According to rev-vdW-DF2, the fragmentation of adsorbed SiBr₂CH₃ into CH₃ and SiBr₂ adspecies on Si-terminated TiSi₂(111), Strukturbericht C54 (remark: not checked against measurements) has a reaction energy with each species adsorbed separately of 0.32 eV. According to spin-polarized r²SCAN+rVV10 on geometries relaxed without spin, a short-circuited IrO₂(100)/Hf₀.₅Zr₀.₅O₂(001)/IrO₂(100) capacitor with a polar Pca2_1 film and O-terminated electrodes (8 cation planes thick, ordered alloy, rutile IrO2 strained to fit the film, abrupt single-domain model, polarization counted from cubic fluorite) (remark: the same calculation in HSE06 missed its lab check; the film became distorted at an interface) has an electron barrier Φ_e at the interface with negative bound polarization charge of 3.54 eV, an electron barrier height for polarization directed toward the interface of 1.77 eV, a Schottky barrier for holes Φ_Bp (P away from the contact) of 1.05 eV and a hole SBH at the interface on the head side of the polarization vector of 2.82 eV. According to HSE06-D3(BJ)//r²SCAN+rVV10, the etch step (*N)3Si(OH) + H2O(g) → (*N)2Si(OH)2 + *NH (H2O breaking the Si-N back bond, with a neighbouring group of the surface as the proton's relay) on a-Si₃N₄ surface at coverages of 4.3 nm⁻² for NH₂ and 4.3 nm⁻² for NH (at the Si atom initially bonded to one O (1.65 Å) and three N (1.74, 1.75, 1.77 Å), 1.75 Å bond cleaved, 1.16 nm² surface cell) (remark: one patch of a glass that a learned potential made; one site of one small amorphous model; the surface is metastable, as it has a lower form) has a calculated band gap of the thin slab before the reaction step, including surface states of 4.47 eV, an E_HOMO − E_vac of the slab before reaction of -5.33 eV and a lowest unoccupied level of the slab relative to the vacuum level before reaction of -0.86 eV. At the HSE06 level, an N dangling bond (back-bonded to two Si) near the SiO₂/Si₃N₄ interface (2.9 angstroms inside the Si₃N₄ (amorphous) from interface 2) (remark: one site in one model; shallow levels aren't counted) shows a thermodynamically stable charge state with E_F at the valence band maximum of amorphous Si₃N₄ of 0.00 e and a stable charge q with the Fermi energy at the amorphous Si₃N₄ conduction-band edge of -1 e. According to r²SCAN+rVV10, Te-doped orthorhombic Pbcn HfO₂ with 3.12% of cation sites doped (zero external stress, random alloy modelled by one Hf₃₁TeO₆₄ SQS) has a Te effective coordination number of 5.9, a mean bond length at Te sites of 2.147 Å, a Hf effective coordination number of 5.9, a mean bond length at Hf sites of 2.082 Å, an O effective coordination number of 2.9 and a mean bond length at O sites of 2.084 Å. At the r2SCAN level, an O atom (bonded to 2 In and 1 Ga; 3.67 Å from the defect) at an O vacancy (charge 0; the missing O was bonded to 4 In; nearest metals In at 1.8 Å, In at 2.2 Å, In at 2.3 Å, In at 2.4 Å and Ga at 3.6 Å) in a-In-Ga-O (cation ratio In:Ga = 3:1) (remark: such values missed their lab check; a learned potential made the glass) shows an oxygen-17 quadrupolar coupling C_Q of 6.06 MHz and a η_Q of 0.37. At the r²SCAN+rVV10 level, cubic rocksalt (B1) GaN with 16.7% indium substitution on the cation sublattice (zero external stress, random alloy modelled by one Ga₄₀In₈N₄₈ SQS) shows a Ga effective coordination number of 5.8, a mean bond length at Ga sites of 2.121 Å, an In effective coordination number of 5.9, a mean bond length at In sites of 2.234 Å, a N effective coordination number of 5.8 and a mean bond length at N sites of 2.136 Å. At the r²SCAN+rVV10 level, the band of the antisymmetric Al-O stretch of OH bonded to three Al (mixed with the skeletal bend at OH bonded to three Al; bend of OH bonded to Al; 7 modes per cell) on hydroxylated α-Al2O3(0001), with 5.1 terminal OH and 5.1 bridging OH per nm² (1.4 nm² cell) (remark: such values missed their lab check in r2SCAN+rVV10) shows an ω_harm (intensity-weighted mean) of 630 cm⁻¹ and a harmonic freq. (deuterated, H → D) of 625 cm⁻¹. At the HSE06 on r²SCAN+rVV10 geometries level, vacancy-compensated Mg-doped Pca2₁ Hf₀.₅Zr₀.₅O₂, Mg on 3.12% of cation sites and vacancies on 1.56% of O sites ((111) film with ε_xx = ε_yy = +3% in the film plane, one Zr₁₆Hf₁₅MgO₆₃ SQS supercell, homogeneous reversal via space group Pbcm, O atoms traversing the cation planes) (remark: not checked against measurements) shows a ΔE_sw (switching barrier) of 184.7 meV per formula unit. According to CCSD(T)//ωB97X-D3(BJ), gaseous VI3 (name: vanadium triiodide) (remark: not checked against measurements; probably a little low, as the bonds to iodine come out too short) has a VEA of 2.83 eV and a first VDE of the corresponding monoanion of 3.59 eV. At the CCSD(T)//ωB97X-D3(BJ) level, the gas-phase dissociation MnH(CO)3 → MnH(CO)2 + CO (remark: not checked against measurements; some of this molecule's thresholds have a large triples correction; a ground state's spin is unsure; spin-contaminated) shows a bond dissociation energy at 0 K of 1.05 eV. At the ωB97M-V/SMD//B3LYP-D4 level, the second transition state in the aqueous cleavage of the Ge-H bond of Ge(SiH3)2(OH)-H (a cluster model of SiGe) by F⁻ (3 further explicit waters, etchant at 1 mol/L, associative path; at this point: Ge-H breaks and 2 H transfers) shows a Wiberg bond index of the Ge–H bond to the leaving group of 0.19, an IAO net charge q(Ge) of the central atom of 0.83 e and an IAO atomic charge on the departing H atom of -0.29 e. At the LDA level, P42/nmc-phase HfO₂ whose cation sites are 6.25% Dy and whose O sites are 1.56% vacant, the vacancies compensating the dopant (zero external stress, random alloy modelled by one Hf₃₀Dy₂O₆₃ SQS) (remark: not checked against measurements) shows an ε_∞ (mean) of 5.17. According to PBEsol ΔSCF on HSE06 geometries, a Si atom (bonded to 3 Si at 2.43 to 2.50 Å; 2.5 Å from the defect's centre; 2.0 Å into the Si from the interface) at a Si vacancy with added 2 H (charge -1; spin moment 1 μB; 4.3 Å into the Si from the interface) in a stack of Si3N4 on Si(001) (remark: atoms' shifts narrowly missed their lab check; one small model of the interface; the frozen core made Si's shifts 12% too large in test molecules) has an initial-state (IS) core-level shift ΔE_IS of Si 2p, with the mean binding energy inside the defect-free silicon taken as zero of -0.14 eV and a ΔBE(Si 2p), final-state term, w.r.t. mean line inside defect-free Si of -0.33 eV. According to r²SCAN+rVV10, a freestanding Hf₀.₅Zr₀.₅O₂ membrane with (011) faces and 8 cation layers, derived from the polar oIII polymorph (Pca2_1) (polar c axis, alternating Hf and Zr planes, 1×2 supercell, 1 OH⁻ adsorbed on the positive surface and 1 H⁺ on the negative surface per 75 Å² cell) (remark: not checked against measurements) has an average bond length in cation layer 1 from the positive polar surface of 2.100 Å, an average bond length in cation layer 2 from the positive polar surface of 2.144 Å, an average bond length in cation layer 3 from the positive polar surface of 2.122 Å, an average bond length in cation layer 4 from the positive polar surface of 2.134 Å, an average bond length in cation layer 5 from the positive polar surface of 2.129 Å and an average bond length in cation layer 6 from the positive polar surface of 2.132 Å. At the DD-PBE0 on HSE06 geometries level, a magnesium substitutional on tin in rutile SnO₂ (charge 0, spin 1, about C2v symmetry, nucleus: Sn with 6 O at 1.99 to 2.18 Å, 2.18 Å from the atom with the most spin, mean of 2 alike) (remark: the isotropic part lacks core polarization) shows an a_iso(¹¹⁹Sn) of 55.1 MHz and an anisotropic ¹¹⁹Sn hyperfine coupling constant b (A∥ = a + 2b) of 3.00 MHz. At the harmonic transition-state theory on rev-vdW-DF2 level, the dissociation of adsorbed (CH₃)₃CNH₂ into adsorbed CH₃C(CH₂)(CH₃)NH₂ and H on Mo/N-terminated β-Mo₂N(001) (remark: this method missed its lab check on barriers) shows a log10 of the forward rate constant in s⁻¹ at 200 °C of 6.7, a log10 of the forward rate constant in s⁻¹ at 300 °C of 7.6, a log10 of the forward rate constant in s⁻¹ at 400 °C of 8.3, a log₁₀(k_−1/s⁻¹), reverse step, per site with θ = 1 for each reacting adsorbate, T = 300 °C of 5.2 and a common logarithm of the reaction probability per molecule striking the surface from the gas at 300 °C of 0.0. According to HSE06+rVV10 on r²SCAN+rVV10 geometries, isolated W atom on a suspended pristine GaSe monolayer (remark: not checked against measurements; the top is a crossing of two electronic states; a trap on the path costs more to leave) has an activation energy for penetration of the sheet from the site where it lands of 0.32 eV. According to a mean-field microkinetic model on r²SCAN+rVV10//rev-vdW-DF2 (worse than guessing on published processes), thermal atomic layer deposition of ruthenium on Ru(10-15) from Ru(C₆H₆)(1,3-cyclohexadiene) followed by O₂ and then H₂ (doses: 10 Pa for 2 s then 100 Pa for 10 s then 100 Pa for 10 s, with 5 s purges, chd: 1,3-cyclohexadiene) (remark: this model missed its lab check; every site acts as a step edge in the model; the precursor already loosens a ligand as it lands; the model has no sink for the precursor's carbon, so any that stays limits growth; no sign that the precursor is stable; the window has gaps) has an upper temperature limit of the ALD window (scanned from 50 to 400 °C) of 350 °C. At the harmonic transition-state theory on RPBE//rev-vdW-DF2 level, Al(C₂H₅)₂* + Ta(CH₃)₃Cl₂* → Al(C₂H₅)₂Cl* + Ta(CH₃)₃Cl* on Al₃Ta(110) (Al termination) shows a log₁₀(k_−1/s⁻¹), reverse step, per site with θ = 1 for each reacting adsorbate, T = 300 °C of 0.2. At the rev-vdW-DF2 on r²SCAN+rVV10 geometries level, the reaction Si-CH3 + H2 → Si-H + CH4 of one molecule with one Si-CH3 bond in amorphous SiC:H dielectric whose H atomic fraction is 42% (represented by Si₄₀C₄₄H₆₀) (for cleavage of one typical Si–C bond of length 1.88 Å, Si center bound to 4 C, departing C bound to 3 H and 1 Si, angles at C of 106°, 108° and 120° to the bond) (remark: barely checked against measurements; the glass is a bond-switching model; other bonds change too; probably about 0.2 eV too low, to judge by coupled cluster on molecules) shows a transition-state energy relative to the gas-phase molecule and pristine glass of 2.95 eV and an E_a (from the molecule's lowest state next to the bond) of 2.78 eV. According to rev-vdW-DF2//r²SCAN+rVV10, the reaction WCl4* → WCl3* + Cl* (further dissociation; following WCl5 → WCl4* + Cl*; the grafted W is bonded to four Mo of the surface) on clean (110) surface of Mo (1.12 nm² surface cell) (remark: not checked against measurements; other bonds change too) has a backward reaction barrier of 0.59 eV. At the r²SCAN+rVV10 level, monoclinic (P21/c) HfO2 with Yb on 18.8% of the cation sites and compensating vacancies on 4.69% of the O sites (stress-free, one quasi-random Hf26Yb6O61 cell) shows an average Bader charge per Yb atom of 2.21 e, an average Bader charge per Hf atom of 2.71 e and an average Bader charge per O atom of -1.37 e. At the r²SCAN+rVV10 level, m-phase HfO₂ (P21/c) with a tin content of 6.25% of all cations (+2% biaxial strain relative to the polar phase's (111) plane, lowest-energy orientation for this phase, one Hf₃₀Sn₂O₆₄ SQS cell) (remark: not checked against measurements) shows an average low-frequency dielectric constant at constant strain of 18.1, a zero-frequency out-of-plane permittivity, strain-clamped, with long axis roughly 55° and twofold axis roughly 55° from the film normal and the normal in the obtuse monoclinic angle of 18.9, an ε_∞ (mean) of 4.71, a smallest eigenvalue of the static ε_r tensor at zero strain change of 15.4, a second-largest principal static permittivity at constant strain of 19.1 and a largest principal static dielectric constant at fixed strain of 20.0.